First-principles data

r2SCAN meta-GGA run on K3AgGe4 (Pmmn) finished: Ge–Ge nearest-neighbor distance = 2.53 Å, nearest-neighbour bond length d(Ag–Ge) = 2.64 Å, nearest-neighbour bond length d(K–Ag) = 3.26 Å
r2SCAN meta-GGA run on Ge5La3 (Fdd2, #43) finished: Ge–Ge nearest-neighbor distance = 2.50 Å, nearest-neighbour bond length d(La–Ge) = 3.14 Å
r2SCAN+rVV10 run on CaRbS4Sb (P21/m, #11) finished: nearest-neighbour bond length d(Sb–S) = 2.32 Å, nearest-neighbour bond length d(Ca–S) = 2.86 Å, nearest-neighbour bond length d(Rb–S) = 3.23 Å
r2SCAN+U+rVV10 run on Cl8Hg2V3 (C2/m, #12) finished: nearest-neighbour bond length d(V–Cl) = 2.36 Å, Hg–Hg nearest-neighbor distance = 3.39 Å
r2SCAN meta-GGA run on AlCu2Ni4 (P21/m, #11) finished: Ni–Ni nearest-neighbor distance = 2.42 Å, nearest-neighbour bond length d(Ni–Cu) = 2.44 Å, nearest-neighbour bond length d(Ni–Al) = 2.46 Å, Cu–Cu nearest-neighbor distance = 2.47 Å
r2SCAN meta-GGA run on C3La3Mo (Cmcm, #63) finished: nearest-neighbour bond length d(Mo–C) = 1.96 Å, nearest-neighbour bond length d(La–C) = 2.63 Å
r2SCAN meta-GGA run on CuPdPt4 (P4/mmm, #123) finished: nearest-neighbour bond length d(Pt–Cu) = 2.64 Å, Pd–Pd nearest-neighbor distance = 2.76 Å, Pt–Pt nearest-neighbor distance = 2.76 Å
r2SCAN+rVV10 run on C7H4N2F2 (P-1, #2) finished: nearest-neighbour bond length d(C–H) = 1.08 Å, nearest-neighbour bond length d(C–N) = 1.16 Å, nearest-neighbour bond length d(C–F) = 1.37 Å, C–C nearest-neighbor distance = 1.39 Å
r2SCAN+rVV10 run on C11H16BNO4 (P21, #4) finished: nearest-neighbour bond length d(H–O) = 0.99 Å, nearest-neighbour bond length d(H–N) = 1.03 Å, nearest-neighbour bond length d(C–H) = 1.08 Å, nearest-neighbour bond length d(C–O) = 1.25 Å, nearest-neighbour bond length d(B–O) = 1.37 Å, C–C nearest-neighbor distance = 1.39 Å
r2SCAN meta-GGA run on In6MgSc (P4/mmm, #123) finished: nearest-neighbour bond length d(Mg–In) = 3.19 Å, In–In nearest-neighbor distance = 3.20 Å, nearest-neighbour bond length d(Sc–In) = 3.20 Å
r2SCAN meta-GGA run on BiGaIr2S6 (P21/m, #11) finished: nearest-neighbour bond length d(Ga–S) = 2.26 Å, nearest-neighbour bond length d(Ir–S) = 2.36 Å, nearest-neighbour bond length d(Bi–S) = 2.64 Å
r2SCAN+rVV10 run on Cs2LaPrSe4 (P2/m, #10) finished: nearest-neighbour bond length d(Pr–Se) = 3.01 Å, nearest-neighbour bond length d(La–Se) = 3.03 Å, nearest-neighbour bond length d(Cs–Se) = 3.60 Å
r2SCAN+U run on BiCr2MnO8 (Cmmm, #65) finished: nearest-neighbour bond length d(Mn–O) = 1.89 Å, nearest-neighbour bond length d(Cr–O) = 1.92 Å, nearest-neighbour bond length d(Bi–O) = 2.05 Å
r2SCAN meta-GGA run on Ag3AlGaZn (P21/m, #11) finished: nearest-neighbour bond length d(Ag–Ga) = 2.67 Å, nearest-neighbour bond length d(Ag–Zn) = 2.71 Å, nearest-neighbour bond length d(Ga–Al) = 2.76 Å
r2SCAN+U run on NaO4V2 (Pmc21, #26) finished: nearest-neighbour bond length d(V–O) = 1.84 Å, nearest-neighbour bond length d(Na–O) = 2.34 Å
r2SCAN meta-GGA run on CaPt2TiZn (I-4m2, #119) finished: nearest-neighbour bond length d(Pt–Zn) = 2.57 Å, nearest-neighbour bond length d(Ti–Pt) = 2.57 Å, nearest-neighbour bond length d(Ca–Pt) = 3.15 Å